{"compound": "orthorhombic Mg₆MnPt₅", "space_group": "Immm", "method": "DFT-r2SCAN", "manganese electric field gradient (Vzz) [×10²¹ V/m²]": 5.87, "η of the EFG at Mn": 0.36, "absolute value of eQV_zz/h at the manganese nucleus [MHz]": 46.8, "Mn NQR frequency ν_NQR (highest line) [MHz]": 13.7}
{"compound": "Mg2HF3", "space_group": "Amm2", "method": "DFT-r2SCAN", "valence-band separation Ev1 − Ev2 [eV]": 2.96}
{"compound": "rhombohedral NiPt₂In₄", "space_group": "R3̄m", "method": "DFT-r2SCAN", "remark": "metallic, and in good metals electrons carry most of the heat", "B/G ratio": 4.92, "longitudinal wave velocity [km s⁻¹]": 3.55, "speed of sound (transverse waves) [km s⁻¹]": 1.42, "average sound velocity [km s⁻¹]": 1.61, "Debye characteristic temperature [K]": 175, "minimum phonon thermal conductivity [W/m·K]": 0.48}
{"compound": "orthorhombic Tm₂Cu₂O₅", "space_group": "Pna2₁", "method": "r²SCAN+U", "maximum atomic-sphere spin moment excluding 4f moments [Bohr magnetons]": 0.67, "mean spin-splitting energy over the uppermost 1 eV of the occupied bands [eV]": 0.009, "mean spin-splitting energy over the first 1 eV of the unoccupied bands [eV]": 0.00, "ΔE (lowest non-altermagnetic order minus lowest altermagnetic order) [meV per magnetic atom]": 0.3}
{"compound": "ErPdSn", "space_group": "P-62m", "method": "DFT-r2SCAN", "DOS at EF [per eV per atom]": 0.33}
{"compound": "tetragonal Ti₃Pt₂Ga", "space_group": "P4/mmm", "method": "DFT-r2SCAN", "reflectance (λ = 450 nm) [%]": 51, "reflectance (λ = 550 nm) [%]": 54, "reflectance (λ = 633 nm) [%]": 57, "reflectance (λ = 650 nm) [%]": 58}
{"compound": "orthorhombic FeAlH₃", "space_group": "Cmcm", "method": "r²SCAN+rVV10", "occupation n_3d per Fe atom": 7.2, "Fe 3d-band center vs. VBM (occupied states) [eV]": -2.78, "occupation n_3p per Al atom": 2.0, "Al 3p-band center vs. VBM (occupied states) [eV]": -5.65, "occupation n_1s per H atom": 1.1, "H 1s-band center vs. VBM (occupied states) [eV]": -6.17}
{"compound": "Sr2Pt4Ga3Ge", "space_group": "P-4m2", "method": "DFT-r2SCAN", "remark": "elastically unstable", "elastic stiffness constant C11 [GPa]": 154, "elastic stiffness constant C12 [GPa]": 65.6, "elastic stiffness constant C13 [GPa]": 97.3, "elastic stiffness constant C33 [GPa]": 146, "elastic stiffness constant C44 [GPa]": 34.8, "elastic stiffness constant C66 [GPa]": -4.2}
{"compound": "tetragonal Pt₄CuAu", "space_group": "P4/mmm", "method": "DFT-r2SCAN", "atomic volume [Å³ per atom]": 15.0}
{"compound": "triclinic GaTeSe₂", "space_group": "P1", "method": "r²SCAN+rVV10", "energy above hull (E_hull) [meV atom⁻¹]": 98, "E_coh per atom [eV/atom]": 3.08, "crystallographic density Dx [g/cc]": 4.96, "E_form (SOC) [eV/atom]": -0.346}
{"compound": "Li2CeMnCl8", "space_group": "P2/m", "method": "r²SCAN+U+rVV10", "average QTAIM atomic volume of Li [Å3]": 3.7, "average QTAIM atomic volume of Ce [Å3]": 17.6, "average QTAIM atomic volume of Mn [Å3]": 11.3, "average QTAIM atomic volume of Cl [Å3]": 31.0}
{"compound": "orthorhombic Li(NH₃)Cl", "space_group": "Cmc2₁", "method": "r²SCAN+rVV10", "energy above hull (E_hull) [meV atom⁻¹]": 0.0, "E_coh per atom [eV/atom]": 3.43, "crystallographic density Dx [g/cc]": 1.44}
{"compound": "tetragonal CuZn₂Ga", "space_group": "P4/mmm", "method": "DFT-r2SCAN", "hyperbolic window width [eV]": 0.00, "⟨ε2^inter⟩ (800–2500 nm)": 45}
{"compound": "cubic Ce₆Mg₂₃As", "space_group": "Fm3̄m", "method": "DFT-r2SCAN", "wavelength of the reflectance dip [nm]": 530, "reflectance R(λ_dip) [%]": 58}
{"compound": "hexagonal Ce₂USe₃S₃", "space_group": "P6̄2m", "method": "DFT-r2SCAN", "net magnetization [Bohr magnetons per atom]": 0.23}
{"compound": "ZnRuTeO6", "space_group": "P42nm", "method": "DFT-r2SCAN", "atomic volume [Å³ per atom]": 10.9}